{"formula": "bare WC(0001), ending in W", "case": "ordered monolayer of the amine C18H39N (R-NH2 → RNH2*, R = octadecyl), grafting density 3.9 molecules/nm², 2 per simulation cell", "xc": "rev-vdW-DF2", "number of tail bonds in the gauche conformation [per cell]": 0, "mean count of surface attachment bonds [per molecule]": 1, "mean N_ads–W_surf bond length [Å]": 2.33}
{"formula": "initially bare cubic TaN(100), then modified (N replaced by O: 5.2 per nm²)", "case": "recoil ejection of O from the surface, outermost O atom with 2 O-Ta bonds to the surface, recoil along the outward surface normal, 0.77 nm² cell, 0 K", "xc": "r2SCAN molecular dynamics", "remark": "not checked against measurements; r2SCAN probably overstates the slab's magnetism; from the kinematics of one elastic head-on hit from behind, so not a sputtering threshold", "kinematic minimum of the He ion energy for producing the threshold recoil [eV]": 13.9, "kinematic minimum of the Ne ion energy for producing the threshold recoil [eV]": 8.99, "kinematic minimum of the Ar ion energy for producing the threshold recoil [eV]": 10.9, "kinematic minimum of the Kr ion energy for producing the threshold recoil [eV]": 16.5, "kinematic minimum of the Xe ion energy for producing the threshold recoil [eV]": 22.9, "threshold electron energy for knock-on ejection [keV]": 61.1}
{"formula": "scission of the Si-O bond of Si(CH2Cl)(CH3)2-OSiH3 by water in aqueous medium, with Si(CH2Cl)(CH3)2-OSiH3 a cluster model of a silylated oxide or low-k film", "case": "pure water, 3 explicit water molecules added, via the associative pathway", "xc": "PBE0-D3(BJ)/SMD//B3LYP-D4", "remark": "this method missed its lab check; the change with temperature is unreliable", "log10 of the Eyring rate constant per bond (s⁻¹) in pure water at 80 °C": -7.6, "log10 of the Eyring rate constant per bond (s⁻¹) in pure water at 160 °C": -5.6}
{"formula": "a free-standing (001) film of 6 cation layers cut from monoclinic (P21/c) Hf0.5Zr0.5O2", "case": "Hf and Zr in alternate planes, 2×1 cell, bare, doped with 1 Ge for Hf per 53 Å² cell, dopants in the outermost cation layer at the face with the lower vacuum level before doping", "xc": "one-shot HSE06 on r2SCAN+rVV10 orbitals and geometries", "remark": "not checked against measurements; includes a lasting rearrangement of the host; the k-mesh can miss a band edge", "vacuum level minus VBM at the face whose vacuum level was higher before doping [eV]": 8.28, "vacuum level minus VBM at the face whose vacuum level was lower before doping [eV]": 8.48, "χ, face with the higher vacuum level pre-doping [eV]": 3.29, "χ at the face whose vacuum level was lower before doping [eV]": 3.49, "theoretical bandgap energy (counting any surface states) [eV]": 5.0}
{"formula": "wurtzite Al0.67Sc0.33N(0001) capacitor with short-circuited Pt(111) electrodes", "case": "8 cation planes thick, ordered alloy with zigzag chains of the rarer cation, fcc Pt strained to fit the film, abrupt single-domain model, with Hf in place of all the outermost cations at its top interface, polarized away from the top interface, at the interface that the polarization points away from", "xc": "r2SCAN+rVV10", "remark": "not checked against measurements; the film reconstructed here", "interlayer spacing between the last cation layer of the film and the first electrode layer [Å]": 3.26, "electrode rumpling (first atomic layer) [Å]": 0.03, "net Bader charge on the half of the electrode adjacent to the interface [e/nm²]": -2.81, "avg. Bader charge, outermost film N [e]": -1.65, "Δz_max of the film's N beyond its outermost cations [Å]": 0.17}
{"formula": "bimolecular gas-phase addition step H2S + MoO2Br2 → MoO(OH)(SH)Br2", "xc": "transition-state theory with Eckart tunneling on CCSD(T)//ωB97X-D3(BJ)", "remark": "not checked against measurements; may be far slower at low pressure; its basis overbinds saddles with such heavy atoms, so the barrier is probably too low", "log₁₀ of the second-order rate constant (cm³ molecule⁻¹ s⁻¹) in the infinite-pressure limit at 100 °C": -26.6, "log₁₀ of the second-order rate constant (cm³ molecule⁻¹ s⁻¹) in the infinite-pressure limit at 200 °C": -24.0, "log₁₀ of the second-order rate constant (cm³ molecule⁻¹ s⁻¹) in the infinite-pressure limit at 300 °C": -22.2, "log₁₀ of the second-order rate constant (cm³ molecule⁻¹ s⁻¹) in the infinite-pressure limit at 400 °C": -20.9}
{"formula": "entrance-channel complex of the protolysis MoBr4(g) + (CH3)2NNH2(g) → Mo(CH3N(CH3)NH)Br3(g) + HBr(g)", "case": "on the triplet surface", "xc": "ωB97M-V//ωB97X-D3(BJ)", "remark": "not checked against measurements", "enthalpy minus the summed enthalpies of the isolated reactants, all at 298 K [kJ mol⁻¹]": -107.7}
{"formula": "adsorbed HfI4 on the silicon-terminated (210) surface of HfSi (indexed with b < c < a)", "xc": "optB88-vdW//rev-vdW-DF2", "remark": "the same calculation in rev-vdW-DF2 missed its lab check on binding energies", "free energy of adsorption with harmonic vibrational contributions at 200 °C and 10 Pa [eV]": -1.98, "free energy of adsorption with harmonic vibrational contributions at 300 °C and 10 Pa [eV]": -1.70, "free energy of adsorption with harmonic vibrational contributions at 400 °C and 10 Pa [eV]": -1.42}